First-principles data

glassy As50Se50 (at.%) was studied in r2SCAN+rVV10 (remark: a learned potential made the glass; this method failed its lab check; its conductivities tend to be low), where its Allen–Feldman (AF) thermal conductivity at T = 300 K equals 0.149 W m⁻¹ K⁻¹ and its thermal diffusivity α at 300 K equals 0.109 mm²/s. Within r2SCAN+rVV10, amorphous Ge6Te83Se11 (remark: a learned potential made the glass; this method failed its lab check; its conductivities tend to be low) is found to have an Allen–Feldman (AF) thermal conductivity at T = 300 K of 0.140 W m⁻¹ K⁻¹ and a thermal diffusivity α at 300 K of 0.123 mm²/s. Within r2SCAN+rVV10, glassy (SnO2)0.6(Ga2O3)0.176(HfO2)0.224 (remark: a learned potential made the glass; this method failed its lab check; its conductivities tend to be low) is found to have an Allen–Feldman (AF) thermal conductivity at T = 300 K of 0.816 W m⁻¹ K⁻¹ and a thermal diffusivity α at 300 K of 0.327 mm²/s. Within r2SCAN+rVV10, glassy (SnO2)0.5(GeO2)0.3(WO3)0.2 (remark: a learned potential made the glass; this method failed its lab check; its conductivities tend to be low) is found to have an Allen–Feldman (AF) thermal conductivity at T = 300 K of 0.546 W m⁻¹ K⁻¹ and a thermal diffusivity α at 300 K of 0.263 mm²/s. glassy (Al2O3)0.346(HfO2)0.529(La2O3)0.125 was studied in r2SCAN+rVV10 (remark: a learned potential made the glass; this method failed its lab check; its conductivities tend to be low), where its Allen–Feldman (AF) thermal conductivity at T = 300 K equals 0.803 W m⁻¹ K⁻¹ and its thermal diffusivity α at 300 K equals 0.343 mm²/s. glassy As15Sb19Se66 was studied in r2SCAN+rVV10 (remark: a learned potential made the glass; this method failed its lab check; its conductivities tend to be low), where its Allen–Feldman (AF) thermal conductivity at T = 300 K equals 0.156 W m⁻¹ K⁻¹ and its thermal diffusivity α at 300 K equals 0.116 mm²/s. glassy Si0.69Zr0.18Al0.13O0.63N0.87 was studied in r2SCAN+rVV10 (remark: a learned potential made the glass; this method failed its lab check; its conductivities tend to be low), where its Allen–Feldman (AF) thermal conductivity at T = 300 K equals 1.01 W m⁻¹ K⁻¹ and its thermal diffusivity α at 300 K equals 0.483 mm²/s. glassy Al0.82Si0.18O0.636N0.636 was studied in r2SCAN+rVV10 (remark: a learned potential made the glass; this method failed its lab check; its conductivities tend to be low), where its Allen–Feldman (AF) thermal conductivity at T = 300 K equals 1.50 W m⁻¹ K⁻¹ and its thermal diffusivity α at 300 K equals 0.639 mm²/s.